Simulation summary

crystal & symmetry & functional & cell volume per atom [Å³ per atom] \\
\hline
ZrIr5Te2 & I4/mmm & PBE & 21.1 \\